Li2NiAlO4 (P2/m) by HSE06 => largest magnitude of the magnetisation integrated over one Ni-centred atomic sphere 1.68 μ_B
SnGaIrCa (Cmc2$_{1}$, orthorhombic) by r²SCAN => magnitude of e²qQ/h at the Ir site 168 MHz, highest nuclear quadrupole resonance frequency of iridium 90.5 MHz